DFT results

compound, space group, case, method, remark, result
amorphous SiO₂ with an amorphous Al₂O₃ overlayer, -, O atom (bonded to 1 H at 0.96 Å and 2 Al at 1.80 to 1.88 Å; bonded to the added H; 3.0 Å into the amorphous Al2O3 from the interface) at an O vacancy with added 2 H (charge +4; 2.4 Å into the amorphous Al2O3 from the interface) in a stack, r2SCAN ΔSCF on HSE06 geometries, atoms' shifts narrowly missed their lab check; one small model of the interface; includes a wider rearrangement of the stack; an unsure alignment; atoms move off their sites; the passivant doesn't stay bonded at the defect, ΔBE(O 1s) vs. the interior mean of defect-free amorphous Al₂O₃ 3.75 eV
amorphous Al₂O₃ with 7.2 OH groups/nm², -, "O atom (bonded to C and Hf; O-C 1.43 Å, O-Hf 1.97 Å; one of 2 alike) of intact adsorbed Hf(OtBu)4, adsorption density 0.45 nm⁻²", r2SCAN ΔSCF on r2SCAN+rVV10 geometries, "not checked against measurements; one small patch, and a learned potential made the glass; the surface is metastable, as it has a lower form; partly dissociated, with a bond stretched by over 18%; a bond of the surface opens", core-level O 1s binding-energy shift (relative to O bonded to C and Hf in gaseous Hf(OtBu)4) -0.80 eV; initial-state part of the O 1s shift (relative to O bonded to C and Hf in gaseous Hf(OtBu)4) -0.07 eV; final-state (screening) part of the O 1s shift (relative to O bonded to C and Hf in gaseous Hf(OtBu)4) -0.73 eV
amorphous In-Ga oxide (In:Ga = 1:1), -, "O atom (neighbours In at 2.04 Å (which has 5 O), In at 2.06 Å (6 O), In at 2.10 Å (5 O); 2.69 Å from the defect) at an O vacancy (charge 0; the missing O was bonded to 3 In and 1 Ga; nearest metals In at 1.7 Å, Ga at 1.8 Å, In at 2.2 Å, In at 2.6 Å and Ga at 3.0 Å)", HSE06 ΔSCF on r2SCAN geometries, not checked against measurements; a learned potential made the glass, ΔBE(O 1s) relative to the O mean in the defect-free film -0.64 eV
amorphous In-Ga-Zn-O (In:Ga:Zn = 2:1:2), -, "O atom (of a hydroxyl; neighbours Zn at 1.96 Å (which has 4 O), Zn at 2.01 Å (4 O), In at 2.28 Å (6 O); H at 0.981 Å; 0.98 Å from the defect) at interstitial H (charge +1; as a hydroxyl; nearest metals Zn at 2.5 Å, Zn at 2.5 Å, Ga at 2.5 Å, In at 2.7 Å and In at 3.2 Å)", LAK ΔSCF on r2SCAN geometries, "a learned potential made the glass; without the cell's charged background, about 0.2 eV higher per unit of positive charge", ΔBE(O 1s) relative to the O mean in the defect-free film 2.01 eV
clean TiN(100), -, "O atom (in C11H10Co2O5; bonded to C, and to Ti of the surface; O-C 1.21 Å, O-surface Ti 2.08 Å) of the adsorbed product of the step CCTBA → CO* + C11H10Co2O5* (CCTBA dissociates at its Co-C bond), adsorption density 0.86 nm⁻²", PBEsol ΔSCF on r2SCAN+rVV10 geometries, not checked against measurements; the product may have lower forms, "ΔEB(O 1s) + Φ(adsorbate-free surface), relative to gaseous Co2(CO)6(HC≡CtBu), O bonded to C -4.29 eV"
1L WS₂ covered by amorphous HfO₂, -, O atom (bonded to 2 Hf at 1.93 to 1.96 Å with an angle of 139°; 3.7 Å from the defect's centre; 6.6 Å into the amorphous HfO2 from the other interface) at an O vacancy (charge 0; 6.2 Å into the amorphous HfO2 from the interface) in a stack, HSE06 ΔSCF on HSE06+D3(BJ) geometries, atoms' shifts narrowly missed their lab check; one small model of the interface, O 1s binding energy shift with respect to the same atom without the defect -0.10 eV
amorphous Al2O3 on amorphous InGaZnO4, -, "O atom (bonded to 1 S at 1.71 Å, 1 Al at 1.84 Å and 1 In at 2.15 Å; bonded to the added S; at the interface) at an O vacancy with added S (charge +2; 0.7 Å into the amorphous InGaZnO4 from the interface) in a stack", PBEsol ΔSCF on HSE06 geometries, atoms' shifts narrowly missed their lab check; one small model of the interface; includes a wider rearrangement of the stack; atoms move off their sites, core-level O 1s binding-energy shift (relative to the mean line inside the atom's own layer without the defect) 1.31 eV; initial-state part of the O 1s shift (relative to the mean line inside the atom's own layer without the defect) 2.26 eV; final-state (screening) part of the O 1s shift (relative to the mean line inside the atom's own layer without the defect) -0.95 eV
amorphous In-Ga-Zn-O (In:Ga:Zn = 10:1:1), -, hydroxyl's O at interstitial H (charge +1), HSE06 ΔSCF on r2SCAN geometries, "a learned potential made the glass; without the cell's charged background, about 0.2 eV higher per unit of positive charge; some sites aren't minima in HSE06; some sites include a lasting rearrangement of the glass", "average O 1s binding energy shift of 28 sites with respect to the O average in the defect-free film 1.55 eV; XPS binding-energy shift of O 1s from the oxygen average in the defect-free film (lowest value among 28 sites) 0.79 eV; O 1s chemical shift with respect to the average O 1s binding energy in the defect-free film, highest of 28 sites 2.35 eV; O 1s ⟨ΔEb⟩ over the 6 sites with bonds to 2 In (zero at the mean O binding energy of the film without defects) 1.47 eV; ΔBE(O 1s) vs. the defect-free film's O mean, avg. of the 7 sites bonded to 2 In + 1 Zn 1.61 eV; O 1s ⟨ΔEb⟩ over the 13 sites with bonds to 3 In (zero at the mean O binding energy of the film without defects) 1.62 eV"
amorphous ternary oxide containing indium and zinc in a mole ratio of 1 to 1, -, O atom (of those within 4 Å) whose 1s level changes most at an O vacancy holding two H (charge 0), r2SCAN ΔSCF, not checked against measurements; a learned potential made the glass; some sites aren't minima in HSE06; some sites include a lasting rearrangement of the glass, "average O 1s binding energy shift of 7 sites with respect to the O average in the defect-free film 0.01 eV; XPS binding-energy shift of O 1s from the oxygen average in the defect-free film (lowest value among 7 sites) -0.19 eV; O 1s chemical shift with respect to the average O 1s binding energy in the defect-free film, highest of 7 sites 0.42 eV; O 1s binding energy shift scatter (1σ, 7 sites) 0.21 eV"
orthorhombic Hf0.5Zr0.5O2(100) on amorphous SiO2, -, O atom (bonded to 1 Si at 1.62 Å and 1 Hf at 2.11 Å with an angle of 100°; 4.8 Å from the defect's centre; 0.8 Å into the amorphous SiO2 from the interface) at an O vacancy with 2 La in place of Hf and Zr beside it (charge -2; 0.8 Å into the orthorhombic Hf0.5Zr0.5O2 from the interface) in a stack, PBEsol ΔSCF on HSE06 geometries, atoms' shifts narrowly missed their lab check; one small model of the interface; the alloy is an ordered stand-in; includes this model's interface dipole, "O 1s core-level shift vs. the average line in pristine orthorhombic Hf₀.₅Zr₀.₅O₂ -0.25 eV; O 1s shift, initial-state part, relative to the mean line inside the defect-free orthorhombic Hf₀.₅Zr₀.₅O₂ -0.87 eV; core-hole screening contribution to the O 1s BE shift, referenced to the average over interior sites of defect-free o-Hf₀.₅Zr₀.₅O₂ 0.62 eV"
amorphous Al₂O₃ with an amorphous ZrO₂ overlayer, -, O atom (bonded to 3 Al at 1.72 to 1.88 Å; 1.8 Å from the defect's centre; 3.2 Å into the amorphous Al2O3 from the interface) at an O vacancy (charge +2; 2.0 Å into the amorphous Al2O3 from the interface) in a stack, HSE06 ΔSCF, atoms' shifts narrowly missed their lab check; one small model of the interface; includes a wider rearrangement of the stack; includes this model's interface dipole, ΔBE(O 1s) vs. the interior mean of defect-free amorphous ZrO₂ 1.52 eV
amorphous In-Ga-Zn-O (In:Ga:Zn = 1:1:2), -, hydroxyl's O at interstitial H (charge +1), LAK ΔSCF on r2SCAN geometries, "a learned potential made the glass; without the cell's charged background, about 0.2 eV higher per unit of positive charge; some sites include a lasting rearrangement of the glass", "average O 1s binding energy shift of 34 sites with respect to the O average in the defect-free film 1.67 eV; XPS binding-energy shift of O 1s from the oxygen average in the defect-free film (lowest value among 34 sites) 0.88 eV; O 1s chemical shift with respect to the average O 1s binding energy in the defect-free film, highest of 34 sites 2.50 eV; ΔBE(O 1s) vs. the defect-free film's O mean, avg. of the 7 sites bonded to 2 In + 1 Zn 1.62 eV; ΔBE(O 1s) vs. the defect-free film's O mean, avg. of the 3 sites bonded to 1 In + 1 Ga 1.61 eV"
orthorhombic-phase Hf₀.₅Zr₀.₅O₂ with TiN(111) top and bottom electrodes, -, O atom (bonded to 1 Zr at 2.02 Å and 3 Ti at 2.09 to 2.11 Å; 3.0 Å from the defect's centre; 1.1 Å outside the electrode's outer plane that the polarization points towards) at interstitial N (1.4 Å outside the electrode's outer plane that the polarization points towards) in a stack, r2SCAN ΔSCF, atoms' shifts narrowly missed their lab check; one small model of the interface; the stack's own moments are left out, O 1s binding energy shift with respect to the same atom without the defect -0.09 eV
β-Ga2O3, C2/m, "Zn on Ga's site next to interstitial Ga, charge +2, on the Ga site with 4 O at 1.84 to 1.87 Å, atom: O with 3 Ga at 1.87 to 2.18 Å and 1 Zn at 2.00 Å, 2.0 Å from the defect", PBEsol ΔSCF on r2SCAN geometries, such values missed their lab check, O 1s core-level shift relative to the same site in the perfect crystal 0.89 eV; O 1s BE shift referenced to the mean over O sites in the pristine host 0.67 eV
amorphous InGaZnO4 (cooled at 3 K/ps), -, "O atom (neighbours Zn at 1.86 Å (which has 4 O), Ga at 1.88 Å (4 O), Ga at 2.00 Å (5 O); 3.58 Å from the defect) at an O vacancy with one H 2.3 Å away (charge -1; as H on metal; the missing O was bonded to 2 In and 1 Ga; the metals nearest to the vacant site are Ga at 1.4 Å, In at 1.8 Å, In at 2.2 Å, Ga at 3.3 Å and Zn at 3.5 Å)", r2SCAN ΔSCF, "not checked against measurements; a learned potential made the glass; metals trap two of the electrons, and in HSE06 such forms are almost never as stable as charge +1; without the cell's charged background, about 0.2 eV higher per unit of positive charge", ΔBE(O 1s) relative to the O mean in the defect-free film -0.46 eV
amorphous In-Ga oxide (In:Ga = 2:1), -, "O atom (neighbours Ga at 1.90 Å (which has 3 O), In at 2.19 Å (6 O), In at 2.30 Å (6 O), In at 2.34 Å (5 O); 2.59 Å from the defect) at an O vacancy holding one H (charge +1; as H on metal; the missing O was bonded to 2 In and 1 Ga; nearest metals Ga at 1.9 Å, In at 2.1 Å, In at 2.2 Å, In at 3.4 Å and In at 3.6 Å)", HSE06 ΔSCF on r2SCAN geometries, "not checked against measurements; a learned potential made the glass; without the cell's charged background, about 0.2 eV higher per unit of positive charge", ΔBE(O 1s) relative to the O mean in the defect-free film 0.59 eV
HfO₂/SiO₂/Si₀.₇₅Ge₀.₂₅(001) (channel strained to Si), -, "O atom (bonded to 2 Si at 1.61 to 1.62 Å with an angle of 152°; 3.0 Å from the defect's centre; 2.4 Å into the amorphous SiO2 from the Si0.75Ge0.25/SiO2 interface at the channel's upper face) at a Si dangling bond (backed by one Ge, one O and one Si) with added S (charge -1; 0.2 Å into the Si0.75Ge0.25 from the Si0.75Ge0.25/SiO2 interface at the channel's upper face) in a stack", r2SCAN ΔSCF on HSE06 geometries, atoms' shifts narrowly missed their lab check; one small model of the interface; the alloy is an ordered stand-in, O 1s binding energy shift with respect to the same atom without the defect -0.44 eV
HfO2 on Si(001), -, O atom (bonded to 3 Hf at 1.96 to 2.20 Å; 4.5 Å from the defect's centre; 2.2 Å into the amorphous HfO2 from the interface) at an O vacancy (charge 0; 2.7 Å into the amorphous HfO2 from the interface) in a stack, HSE06 ΔSCF, atoms' shifts narrowly missed their lab check; one small model of the interface, O 1s binding energy shift with respect to the same atom without the defect 0.03 eV
hydroxylated (-111) surface of monoclinic HfO₂ with 2.3 terminal and 2.3 bridging OH groups per nm², -, "O atom (in C10H14IrO4; bonded to C and Ir, and to Hf of the surface) of the adsorbed product of the step O-H* + Ir(acac)3 → O-Ir(acac)2* + Hacac, adsorption density 0.76 nm⁻²", PBEsol ΔSCF on r2SCAN+rVV10 geometries, not checked against measurements; the product may have lower forms, core-level O 1s binding-energy shift (relative to O bonded to C and Ir in gaseous Ir(acac)3) 0.67 eV
Si₂N₂O on (001) silicon, -, O atom (bonded to 2 Si at 1.61 to 1.62 Å with an angle of 130°; 3.0 Å from the defect's centre; 1.8 Å into the amorphous Si2N2O from the interface) at a Si dangling bond (backed by three Si) with added F (charge 0; 0.3 Å into the Si from the interface) in a stack, HSE06 ΔSCF, atoms' shifts narrowly missed their lab check; one small model of the interface, O 1s binding energy shift with respect to the same atom without the defect -0.12 eV
amorphous In-Ga-Zn-O (In:Ga:Zn = 3:1:2), -, "O atom (of a hydroxyl; neighbours Ga at 1.83 Å (which has 4 O), In at 2.19 Å (6 O); H at 0.973 Å; 0.97 Å from the defect) at interstitial H (charge -1; as a hydroxyl; nearest metals Ga at 2.3 Å, In at 2.6 Å, In at 2.8 Å, In at 2.8 Å and Ga at 3.0 Å)", LAK ΔSCF on r2SCAN geometries, "a learned potential made the glass; it may ionize in a larger cell; metals trap two of the electrons, and in HSE06 such forms are almost never as stable as charge +1; without the cell's charged background, about 0.2 eV higher per unit of positive charge", ΔBE(O 1s) relative to the O mean in the defect-free film 1.64 eV
amorphous ternary oxide containing indium and zinc in a mole ratio of 2 to 1, -, "O atom (neighbours In at 2.08 Å (which has 5 O), In at 2.09 Å (5 O), In at 2.13 Å (5 O); 2.63 Å from the defect) at an O vacancy holding one H (charge +1; as H on metal; the missing O was bonded to 3 In and 1 Zn; nearest metals In at 2.1 Å, In at 2.2 Å, In at 2.5 Å, Zn at 2.7 Å and In at 3.6 Å)", HSE06 ΔSCF on r2SCAN geometries, "not checked against measurements; a learned potential made the glass; includes a lasting rearrangement of the glass; without the cell's charged background, about 0.2 eV higher per unit of positive charge", ΔBE(O 1s) relative to the O mean in the defect-free film -0.07 eV
SiO₂/4H-SiC(11-20) interface, -, O atom (bonded to 1 H at 0.98 Å and 1 Si at 1.64 Å with an angle of 112°; bonded to the added H; 1.5 Å into the amorphous SiO2 from the interface) at an O vacancy with added H (charge -1; 0.8 Å into the amorphous SiO2 from the interface) in a stack, r2SCAN ΔSCF on HSE06 geometries, atoms' shifts narrowly missed their lab check; one small model of the interface; its carriers may lie in a trap of the stack's own; the passivant doesn't stay bonded at the defect, ΔBE(O 1s) vs. the interior mean of defect-free amorphous SiO₂ -2.20 eV
amorphous In₃GaZn₂O₈ with an amorphous Al₂O₃ overlayer, -, O atom (bonded to 1 W at 1.78 Å and 1 Zn at 2.15 Å with an angle of 102°; bonded to the added W; 6.3 Å into the amorphous In3GaZn2O8 from the other interface) at W on In's site with added H (charge +3; spin moment 1 μB; 7.0 Å into the amorphous In3GaZn2O8 from the interface) in a stack, HSE06 ΔSCF, atoms' shifts narrowly missed their lab check; one small model of the interface; the mean of any spin-split line; includes a wider rearrangement of the stack, ΔBE(O 1s) vs. the interior mean of defect-free amorphous In₃GaZn₂O₈ 1.10 eV
amorphous InGaZnO₄ with an amorphous SiO₂ overlayer, -, O atom (bonded to 1 Si at 1.64 Å and 2 In at 2.13 to 2.34 Å; 2.8 Å from the defect's centre; 0.1 Å into the amorphous SiO2 from the interface) at an O vacancy with added NH (charge 0; 1.6 Å into the amorphous InGaZnO4 from the interface) in a stack, r2SCAN ΔSCF on HSE06 geometries, atoms' shifts narrowly missed their lab check; one small model of the interface, O 1s binding energy shift with respect to the same atom without the defect -0.24 eV
"ZrO₂(-111) (monoclinic, hydroxylated, bridging OH at 4.5 nm⁻²)", -, "O atom (bonded to H and O, and to Zr of the surface; donating an H bond to O) of intact adsorbed H2O2, adsorption density 0.75 nm⁻²", HSE06 ΔSCF on r2SCAN+rVV10 geometries, "not checked against measurements; at best metastable, as a reacted form is lower; a bond of the surface opens; less sure, as electrons probably drifted into a level that the hole pulls down", O 1s core-electron binding energy shift (ΔCEBE) from the O with bonded neighbours H and O in H₂O₂ vapour -2.81 eV
amorphous ternary oxide containing gallium and zinc in a mole ratio of 2 to 1, -, "O atom (of a hydroxyl; neighbours Ga at 1.88 Å (which has 5 O), Zn at 2.09 Å (5 O); H at 0.966 Å; 0.97 Å from the defect) at interstitial H (charge -1; as a hydroxyl; nearest metals Ga at 2.4 Å, Zn at 2.7 Å, Ga at 2.7 Å, Ga at 3.0 Å and Zn at 3.1 Å)", HSE06 ΔSCF on r2SCAN geometries, "a learned potential made the glass; metals trap two of the electrons; without the cell's charged background, about 0.2 eV higher per unit of positive charge", ΔBE(O 1s) relative to the O mean in the defect-free film 0.68 eV
amorphous In-Ga-Zn-O (In:Ga:Zn = 1:3:6), -, "O atom (of a hydroxyl; neighbours Ga at 1.86 Å (which has 4 O), Zn at 1.97 Å (4 O); H at 1.018 Å; 1.02 Å from the defect) at interstitial H (charge +1; as a hydroxyl; nearest metals Ga at 2.2 Å, Zn at 2.3 Å, Zn at 2.3 Å, Zn at 2.7 Å and Zn at 2.8 Å)", LAK ΔSCF on r2SCAN geometries, "a learned potential made the glass; includes a lasting rearrangement of the glass; without the cell's charged background, about 0.2 eV higher per unit of positive charge", ΔBE(O 1s) relative to the O mean in the defect-free film 1.29 eV
cuprite (Cu₂O), -, "complex formed by Na on the Cu site and Na on the Cu site, charge 0, atom: O with 3 Cu at 1.83 to 1.86 Å and 2 Na at 2.20 to 2.41 Å, 1.8 Å from the defect", HSE06 ΔSCF on r2SCAN geometries, such values missed their lab check, O 1s core-level shift relative to the perfect crystal -0.68 eV
amorphous ternary oxide containing indium and gallium in a mole ratio of 1 to 5, -, hydroxyl's O at an O vacancy holding two H (charge +2), HSE06 ΔSCF on r2SCAN geometries, "a learned potential made the glass; without the cell's charged background, about 0.2 eV higher per unit of positive charge; some sites include a lasting rearrangement of the glass", "average O 1s binding energy shift of 9 sites with respect to the O average in the defect-free film 1.49 eV; XPS binding-energy shift of O 1s from the oxygen average in the defect-free film (lowest value among 9 sites) 0.77 eV; O 1s chemical shift with respect to the average O 1s binding energy in the defect-free film, highest of 9 sites 2.07 eV"
α-cristobalite SiO₂(101) slab with single (Q3) silanols at a coverage of 4.9 nm⁻², -, "O atom (in C2H7NOSb; bonded to H and Sb; accepting an H bond from O) of the adsorbed product of the step O-Sb(NMe2)2* + H2O → O-Sb(NMe2)(OH)* + HNMe2 (earlier: Sb(NMe2)3 binds at O-H and loses NMe2 as HNMe2), adsorption density 0.61 nm⁻²", r2SCAN ΔSCF on r2SCAN+rVV10 geometries, "not checked against measurements; the product may have lower forms; less sure, as electrons probably drifted into a level that the hole pulls down", oxygen 1s core-electron binding energy shift (ΔCEBE) from O bonded to 2 H in gaseous H₂O -1.74 eV; final-state relaxation contribution to the O 1s chemical shift from oxygen bonded to 2 hydrogen atoms in the free H₂O molecule -2.82 eV
amorphous In-Ga oxide (In:Ga = 3:1), -, "O atom (neighbours In at 2.06 Å (which has 6 O), In at 2.06 Å (5 O), In at 2.17 Å (6 O)), defect-free, quenched sample 8", HSE06 ΔSCF on r2SCAN geometries, not checked against measurements; a learned potential made the glass, ΔBE(O 1s) relative to the O mean in the defect-free film -0.56 eV